cubic Nb in Im-3m, #229, As_Nb at the (112) CTB, after sliding sideways from the ideal structure
functional: r²SCAN
Bader charge of As (on the site nearest the fault plane): -1.26 e
distance from As to its nearest atom (on the site nearest the fault plane): 2.801 Å
Bader charge of As (far from the fault): -1.26 e
distance from As to its nearest atom (far from the fault): 2.847 Å
relaxation volume (far from the fault): -4.0 Å³

freestanding polar orthorhombic (Pmn2_1) HfO2 (110) slab with 2 cation layers, indexed on a 3.4 × 5.1 × 3.8 Å cell, bare
functional: one-shot HSE06 on r2SCAN+rVV10 orbitals and geometries
remark: not checked against measurements
surface energy (mean of both faces): 1.3 J/m2
energy relative to the bulk monoclinic (P21/c) phase: 1058.3 meV per cation
energy of the crystal that it was cut from relative to the bulk monoclinic (P21/c) phase: 136.2 meV per cation

sinoite (Si2N2O), vacancy-N pair (V_O–N_O), charge +2, spin 1/2, about Cs symmetry
functional: r2SCAN on HSE06 geometries
net spin on all the N atoms: 0.99 electrons
net spin on all the O atoms: 0.01 electrons
net spin on all the Si atoms: 0.00 electrons

antipolar orthorhombic (Pbca) Hf0.5Zr0.5O2 with Sc on 6.25% of the cation sites and compensating vacancies on 1.56% of the O sites, clamped to the polar phase's (001) plane at +1% biaxial strain, in its own lowest orientation, one quasi-random Hf15Zr15Sc2O63 cell
functional: r2SCAN+rVV10
effective coordination number of O: 3.4
mean bond length of O: 2.142 Å

Ti4 cluster adsorbed on clean alpha-Al2O3(0001), lowest form found, unreacted with the surface
functional: r2SCAN+rVV10
remark: this method missed its lab check; the flat form isn't level
binding energy per atom against isolated adatoms (positive if bound): 0.55 eV
energy to detach one atom as an isolated adatom: 0.60 eV
energy per atom relative to the bulk metal: 0.96 eV
binding energy per atom against free atoms (positive if bound): 3.92 eV
energy to split into adsorbed clusters of 2 and 2 atoms: 0.83 eV

diamond (C), Al-vacancy complex (V_C–Al_C), in its lowest form at each charge
functional: DD-r2SCAN
lowest principal value of the elastic dipole (positive if it expands the crystal) (charge 0): -5.2 eV
middle principal value of the elastic dipole (positive if it expands the crystal) (charge 0): 20.2 eV
highest principal value of the elastic dipole (positive if it expands the crystal) (charge 0): 28.3 eV

gaseous Te(SiMe3)F, name: fluoro(trimethylsilyl)tellurium
functional: ωB97X-D3(BJ)
Te-Si distance: 2.491 Å
Te-F distance: 1.936 Å
F-Te-Si angle: 92 degrees

Cu_6/ML-WS2 (ML = monolayer), lowest form found, unreacted with the surface
functional: GGA-PBEsol
remark: the same calculation in r2SCAN+rVV10 missed its lab check
binding energy per atom against isolated adatoms (positive if bound): 1.10 eV
energy to detach one atom as an isolated adatom: 1.98 eV
energy per atom relative to the bulk metal: 1.46 eV
binding energy per atom against free atoms (positive if bound): 2.62 eV
energy to split into adsorbed clusters of 4 and 2 atoms: 2.52 eV
energy to split into adsorbed clusters of 3 and 3 atoms: 2.88 eV

non-crystalline SiO2 bearing 4.1 fluorine atoms per nm², etch step (*O)2SiF2 + HF(g) + HF(g) → (*O)SiF3 + *OH + HF(g) (HF breaking the Si-O back bond, with a second HF as the proton's relay), at the Si that starts bonded to F at 1.56, F at 1.58, O at 1.60 and O at 1.61 Å, whose 1.61 Å bond breaks, 1.45 nm² cell
functional: transition-state theory on rev-vdW-DF2//r2SCAN+rVV10
remark: r2SCAN+rVV10 missed its lab check on barriers; a lower adsorbed state, with the proton already passed, may exist; one patch of a glass that a learned potential made; one site of one small amorphous model; the surface is metastable, as it has a lower form
log10 of the rate constant of crossing the barrier in s⁻¹ (from the adsorbed state, 25 °C): 2.2
log10 of the rate constant of crossing the barrier in s⁻¹ (from the adsorbed state, 250 °C): 6.2
log10 of the rate constant of crossing the barrier in s⁻¹ (from the adsorbed state, 600 °C): 8.3

alpha-Ti3AlC2
functional: r²SCAN
remark: not checked against measurements
electron-phonon coupling constant λ: 0.199
transport electron-phonon coupling constant λ_tr (along a): 0.208
transport electron-phonon coupling constant λ_tr (along c): 0.202
logarithmic average phonon energy ω_log: 37.2 meV

m-ZrO2(-111) hydroxylated with 4.5 bridging OH nm⁻², bis(ethylcyclopentadienyl)ruthenium adsorbed on a full inhibitor layer of butanal (bound by butanal + H* → C4H9O*; 3.0 per nm²), less one molecule per cell,, 1.33 nm² cell
functional: rev-vdW-DF2//r2SCAN+rVV10
remark: not checked against measurements
molecular adsorption energy (negative if bound): -0.94 eV

decomposition of surface-bound HCO to surface-bound CH and oxygen adatom on Mo(111)
functional: harmonic transition-state theory on RPBE//rev-vdW-DF2
log10 of the forward rate constant in s⁻¹ (200 °C): 6.8
log10 of the forward rate constant in s⁻¹ (300 °C): 7.9
log10 of the forward rate constant in s⁻¹ (400 °C): 8.7
log10 of the backward rate constant in s⁻¹ (300 °C, per site at unit coverages): -2.5

oxygen-vacancy–chlorine complex near the interface of an amorphous HfO2 film on amorphous In2O3, 2.0 Å into the amorphous HfO2 from interface 1
functional: HSE
remark: one site in one model; includes a wider rearrangement of the stack; this method missed its lab check
transition level above valence band of amorphous In2O3 (+3/+1): 1.45 eV

amorphous In-Ga-Zn oxide (In:Ga:Zn = 1:3:6), Zn atom (bonded to 5 O; 3.63 Å from the defect) at an O vacancy holding one H (charge -1; as H on metal; the missing O was bonded to 1 In, 1 Ga and 2 Zn; nearest metals Ga at 1.9 Å, Zn at 2.0 Å, Zn at 2.3 Å, In at 2.9 Å and Zn at 3.5 Å)
functional: LAK on r2SCAN geometries
remark: such values missed their lab check; a learned potential made the glass; it may ionize in a larger cell; metals trap two of the electrons, and in HSE06 such forms are almost never as stable as charge +1
quadrupole coupling C_Q of ⁶⁷Zn: 12.9 MHz

amorphous gallium-zinc oxide (1:2 Ga:Zn), Zn atom (neighbours O at 1.94, 2.01, 2.03 and 2.08 Å; H at 1.73 Å; nearest metal Ga at 2.72 Å; 1.73 Å from the defect) at interstitial H (charge 0; as H on metal; nearest metals Zn at 1.7 Å, Zn at 1.9 Å, Zn at 2.9 Å, Zn at 3.0 Å and Ga at 3.1 Å)
functional: HSE06 on r2SCAN geometries
remark: a learned potential made the glass; this form is never the stable one in HSE06
net s spin on the atom (in its PAW sphere): -0.013 electrons
net p spin on the atom (in its PAW sphere): 0.002 electrons
net d spin on the atom (in its PAW sphere): 0.084 electrons

a-Si3N4 surface bearing 4.3 NH2 groups and 4.3 NH groups per nm², reaction Mo(cht)(CO)3 → Mo(cht)(CO)2* + CO (Mo(cht)(CO)3 = tricarbonyl(cycloheptatriene)molybdenum) at a full inhibitor layer of butanal (bound by butanal → C4H8O*; 0.9 per nm²), 1.16 nm² cell, gas at 10 Pa
functional: transition-state theory on HSE06-D3(BJ)//r2SCAN+rVV10
remark: not checked against measurements; an unconfirmed saddle; its edge-sharing tetrahedra may be unusually reactive; one patch of a glass that a learned potential made; the slab has a lower form; with estimated vibrations
log10 of the net rate per site in s⁻¹, ignoring competing reactions (150 °C): -7.8
log10 of the net rate per site in s⁻¹, ignoring competing reactions (250 °C): -6.6
log10 of the net rate per site in s⁻¹, ignoring competing reactions (350 °C): -5.8

cubic Y2O3, Pd at the Y position (Pd_Y), on the 8a site with 6 O neighbours at a mean 2.28 Å, in the growth that favours it most, with chemical potentials relative to the elements of -0.11 eV for Pd and -8.04 eV for Y
functional: r2SCAN with HSE06 band edges
remark: not checked against measurements
formation energy with Fermi level in mid gap: 1.43 eV

amorphous oxide with a metal composition of In:Ga:Zn = 10:1:1, In atom (bonded to 6 O; 3.34 Å from the defect) at an O vacancy holding one H (charge -1; as H on metal; the missing O was bonded to 3 In; nearest metals In at 2.1 Å, In at 2.2 Å, In at 2.3 Å, In at 2.6 Å and In at 3.6 Å)
functional: LAK on r2SCAN geometries
remark: such values missed their lab check, which had only other elements; a learned potential made the glass; it may ionize in a larger cell; metals trap two of the electrons, and in HSE06 such forms are almost never as stable as charge +1; the sign means little, as η is near 1
quadrupole coupling C_Q of ¹¹⁵In: 120 MHz

4H-SiC, P at the Si position (P_Si), 4H polytype, charge +1, on the Si site with 4 C at 1.88 to 1.89 Å
functional: r²SCAN
remark: such values missed their lab check
initial-state C 1s binding-energy shift from the perfect crystal (mean over 4 atoms 1.8 Å from the defect's centre): 1.21 eV

bare, unpassivated (100) MgO, Cl atom (bonded to Si, and to Mg of the surface) of intact adsorbed SiMe3Cl, coverage 0.71 per nm²
functional: HSE06 ΔSCF on r2SCAN+rVV10 geometries
remark: its lab check passed, but had no case like this; at best metastable, as a reacted form is lower
core-level Cl 2p3/2 binding energy (from the vacuum level of the adsorbate-free surface, calibrated to one measured line): 204.83 eV

reaction Ti(N(CH3)2)2(NH3)(Cp)* → Ti(N(CH3)2)2(NH2)(Cp)* + H* on N/Ti-terminated TiN(100)
functional: optB88-vdW//rev-vdW-DF2
remark: this method puts whole depositions too far uphill
reaction energy (each species adsorbed separately): -0.53 eV

reaction of NbF5 with SiH2Cl2 to form Nb(SiHCl2)F4 and HF in the gas phase
functional: PW6B95-D3(BJ)//ωB97X-D3(BJ)
remark: not checked against measurements
activation enthalpy at 298 K (from separated reactants, singlet path): 157.0 kJ/mol

wurtzite GaN with 16.7% Ca and 16.7% Ti on the cation sublattice, (0001) film at -2% biaxial strain, one quasi-random Ga32Ca8Ti8N48 cell, single domain
functional: r²SCAN
remark: the same calculation in r2SCAN+rVV10 missed its lab check
piezoelectric constant d33,f of a clamped film (along its normal): 2.41 pm/V

H2 interstitial in amorphous Ga2O3
functional: r²SCAN
remark: a learned potential made the glass; not checked against measurements
standard deviation over sites beside voids of the lowest single-hop barrier (charge 0, from H2 to one H on metal and a hydroxyl): 0.34 eV
standard deviation over sites beside voids of the lowest single-hop barrier (charge 0, H2 moves to another place): 0.24 eV

rutile MgF2 in P42/mnm, Hf on Mg's site, in the growth that favours it most, with chemical potentials relative to the elements of 0 eV for Hf and -1.28 eV for Mg
functional: r2SCAN with HSE06 band edges
remark: an unsure finite-size correction; not checked against measurements
formation energy with Fermi level at valence band top (charge +2): -10.61 eV
formation energy with Fermi level in mid gap: -1.14 eV

the reaction SiH2CH3* → CH3* + SiH2* on Ru(0001)
functional: r2SCAN+rVV10//rev-vdW-DF2
remark: the same calculation in rev-vdW-DF2 missed its lab check; a bond is so stretched that an adsorbate may be little more than its pieces; the barrier may be far too high, as the path may not begin at the reactant's lowest pose
activation barrier from the adsorbed reactant: 1.12 eV

InP (space group F-43m) doped with 3.1×10²⁰ cm⁻³ Si occupying 1.56% of the In sublattice, periodic array of neutral dopants, at the undoped r2SCAN+rVV10 lattice, no spin-orbit coupling
functional: LAK on r2SCAN geometries
remark: the same calculation in HSE06 missed its lab check; the sampled k-points may miss some valleys
rise of the absorption edge (undoped host with as many electrons in jellium): 0.806 eV
optical effective mass (undoped host with as many electrons in jellium): 0.280 m_e
unscreened plasma energy (undoped host with as many electrons in jellium): 1.23 eV

amorphous oxide with a metal composition of In:Ga:Zn = 1:3:2, Ga atom (neighbours O at 1.85, 1.88 and 1.89 Å; H at 1.58 Å; nearest metal Zn at 2.91 Å; 1.58 Å from the defect) at interstitial H (charge -1; as H on metal; nearest metals Ga at 1.6 Å, Ga at 2.5 Å, Zn at 2.8 Å, Zn at 2.9 Å and Zn at 3.4 Å)
functional: LAK ΔSCF on r2SCAN geometries
remark: not checked against measurements; a learned potential made the glass; usually not the lowest form at this charge; includes a lasting rearrangement of the glass; without the cell's charged background, about 0.2 eV higher per unit of positive charge
core-level Ga 2p binding-energy shift (relative to its element's mean in the defect-free film): -0.50 eV

tetragonal (P42/nmc) ZrO2 with B on 6.25% of the cation sites and compensating vacancies on 1.56% of the O sites, stress-free, one quasi-random Zr30B2O63 cell
functional: HSE
remark: not checked against measurements; the tetragonal cell is distorted, and is tetragonal only on average
mean optical permittivity: 4.57

amorphous oxide with a metal composition of In:Ga:Zn = 1:4:1, Zn atom (bonded to 5 O; to 4 O without the defect; 3.78 Å from the defect) at interstitial H (charge -1; as a hydroxyl; nearest metals Ga at 2.4 Å, Zn at 2.5 Å, Zn at 2.5 Å, Ga at 2.8 Å and In at 3.0 Å)
functional: r²SCAN
remark: such values missed their lab check; a learned potential made the glass; it may ionize in a larger cell; metals trap two of the electrons, and in HSE06 such forms are almost never as stable as charge +1
quadrupole coupling C_Q of ⁶⁷Zn: -17.6 MHz
field-gradient asymmetry η: 0.38

pristine Cu(111) against a methylated amorphous SiO2 model of SiOCH bearing 2.8 Si-CH3 and 1.4 OH groups per nm², initial uptake of bis(ethylcyclopentadienyl)ruthenium after the inhibitor pyrrole (100 Pa; a full layer wherever it stays), precursor at 10 Pa
functional: transition-state theory on r2SCAN+rVV10 (no better than guessing on published processes)
remark: this method missed its lab check on sticking probabilities; first steps on ideal surfaces, not a film's selectivity; one patch of a glass that a learned potential made; the limits are for a further step that takes 1 s or no time; the slab may have a lower form; this approach missed its lab check on selectivity; uptake on Cu(111) is rough; uptake on SiOCH may be too high
lower limit of log10 of the uptake rate on Cu(111) over that on SiOCH (150 °C): 3.6
upper limit of log10 of the uptake rate on Cu(111) over that on SiOCH (150 °C): 7.5

amorphous gallium-zinc oxide (1:1 Ga:Zn), Ga atom (neighbours O at 1.81, 1.85, 1.91 and 1.94 Å; nearest metal Ga at 2.87 Å; 3.19 Å from the defect) at interstitial H (charge 0; as H on metal; nearest metals Zn at 1.8 Å, Zn at 1.9 Å, Ga at 2.5 Å, Ga at 3.2 Å and Zn at 3.5 Å)
functional: r²SCAN
remark: a learned potential made the glass; the structure isn't a minimum in HSE06; this form is never the stable one in HSE06
net s spin on the atom (in its PAW sphere): -0.001 electrons
net p spin on the atom (in its PAW sphere): -0.002 electrons
net d spin on the atom (in its PAW sphere): 0.001 electrons